Simulation summary

GGA-PBEsol run on Fe (Im-3m), in shear on (110) along [001], other stresses relaxed finished: separation of the neighboring iron atoms pulled apart most when sheared to 17.5% strain = 2.687 Å, separation of the neighboring iron atoms pulled apart most when sheared to 21% strain = 2.745 Å
r²SCAN+rVV10 run on β-Si3N4(0001) with 6.0 NH2 and 6.0 NH per nm², etch step (*N)2SiF2 + HF(g) + HF(g) → (*N)SiF3 + *NH + HF(g) (HF breaking the Si-N back bond, with a second HF as the proton's relay; once the site has reacted with 1 HF; the site also has a dative bond to *NH2), 1.50 nm² cell finished: ZPE(separated products) − ZPE(separated reactants) = 0.15 eV